r2SCAN+SOC predicts that ordered In$_{0.2}$Al$_{0.8}$N(100) surface [I-4] (film thickness 14.2 Å) has an electron affinity of 4.75 eV.
HSE06 predicts that Sr$_4$SbTe$_2$Cl(100) surface [I4/mmm] (film thickness 9.8 Å) has a calculated smallest direct gap of 1.772 eV.
HSE06 gives Ag$_3$Cu$_4$(100) surface [I4/mmm] (film thickness 5.7 Å) (remark: doubtful: the cells may differ in a second way, such as a distortion that only some of them made, so their differences needn't come from the stated change) a work function of 4.19 eV.
r2SCAN+rVV10 predicts that a neutral interstitial O atom in ordered Sn$_{0.5}$Ge$_{0.5}$Se [P2$_1$/c] (32 atoms per supercell) has a largest shift of a host atom of 1.098 Å.
GGA-PBEsol gives a neutral Cs vacancy in CsLaTe$_2$ [R-3m] (28-site supercell, all Δμ = 0 relative to the elemental phases) a formation energy of 3.00 eV.
r²SCAN gives Cd substituting for V in NbVO5 [Pnma] (1 in 4) a net spin moment of the cell of 3 μB and a largest spin moment on one atom of 1.061 μB.
r²SCAN predicts that Ni2In-type Zr$_2$Al has a bulk modulus of 107 GPa.
r²SCAN predicts that a neutral Te vacancy in SrNi$_2$TeO$_6$ [R3] (40 atoms per supercell) (remark: doubtful: a label or description may not fit the structure that was computed) has a mean outward shift of the defect site's first shell of neighbours of -0.003 Å.
MS1 gives a (11-20)-oriented film of K$_2$CuCoH$_6$ (slab thickness of about 11 Å, indexed in the ordered cell, H atoms nearest the surface replaced with Br) an electron affinity of 4.65 eV.
HSE06 gives Ca$_4$Pt$_3$Ag(10-10) surface [R-3m] (film thickness 5.7 Å) a density of states within about 0.2 eV of the Fermi level of 0.299 states/eV per atom.
r2SCAN+rVV10 predicts that a Sb-on-Mo substitution in La$_2$MoO$_5$ [I4/m] (1 of 4 replaced) has a calculated widest gap near the Fermi level of 1.348 eV and a calculated gap between filled and empty levels of 0.000 eV.
PBEsol+DMFT predicts that a Re-on-W substitution in chi-WCo$_3$ (1 of 6 replaced) has a largest lasting moment of a d shell in the paramagnet of 0.225 μB and a largest instantaneous moment of a d shell of 1.460 μB.
rVV10 predicts that a neutral Ti-on-Te antisite (next to 3 Mn) in TiMnTe4 [P-3m1] (24-atom cell, from the pure elements) (remark: doubtful) has a formation energy of 1.36 eV.
r2SCAN+SOC gives Ti$_2$TaNbC$_4$(110) surface [P4mm] (film thickness 8.8 Å) a work function of 3.82 eV.
r²SCAN gives Ga$_2$S$_5$ [I4/m] a volume of 21.2 Å³/atom.
LDA gives a neutral Os interstitial in RuOsTe$_4$ [P2/m] (24-site supercell, all Δμ = 0 relative to the elemental phases) (remark: doubtful: it includes the strain energy of another functional's geometry) a formation energy of 2.74 eV.
r²SCAN gives a neutral Pd vacancy (site 2 of 7) in Pd$_{11}$In$_5$ [P2/m] (32 atoms per supercell) a density of states within about 0.4 eV of the Fermi level of 0.355 states/eV per atom.
r²SCAN predicts that Ti substituting for Hf (13-fold site) in Hf4RhAu [P4/mmm] (1 in 16) has a lattice constant a of 3.228 Å, a lattice constant c of 11.10 Å, a mean distance from the doped site to its 13 nearest neighbours of 3.027 Å and a change in volume per atom of -1.024 %.
GGA-PBEsol predicts that a neutral Ca vacancy (site 1 of 2) in Ca8As5Se [I-4] (28-atom cell, from the pure elements) has a formation energy of 3.34 eV.
LDA gives YRhZn(10-10) surface [P-62m] (film thickness 18.3 Å) a density of states within about 0.2 eV of the Fermi level of 0.496 states/eV per atom.
GGA-PBEsol predicts that a (001)-oriented film of RaCrS$_2$ (roughly 9 angstroms thick, using the ordered phase's crystallographic axes) has a lattice constant a of 4.597 Å, a mean distance to the nearest neighbour of 2.600 Å and a height between the outermost atoms of 6.242 Å.
HSE06 predicts that a neutral Li vacancy in Li$_2$TiF$_6$ [P-31m] (27-site supercell, all Δμ = 0 relative to the elemental phases) (remark: doubtful: it includes the strain energy of another functional's geometry) has a formation energy of 8.41 eV.
LDA predicts that the (101) surface of Ag2CdI4 [I-42m] (11.3 Å film) has an electron affinity of 4.11 eV.
r2SCAN+rVV10 predicts that a neutral native Pd interstitial (Pd_{i}) in trigonal Ba1 O6 Pd1 Sb1 [#149] (supercell size: 27 atoms) has a density of states within about 0.4 eV of the Fermi level of 0.102 states/eV per atom.